First-principles data

HSE06 gives a (10-11)-oriented PtMgSr3O6 surface [No. 167] (terminated by O over SrMg, from the bulk band edges) an electron affinity χ of 0.34 eV.
r²SCAN predicts that a (100)-oriented Co4TiMg surface [No. 216] (terminated by Mg over 2 Co and, on the other side, terminated by 2 Co over Ti) has a mean E_surf of 2.17 J m-2 and a half the trace of the mean surface stress tensor (tensile positive) of 2.1 N/m.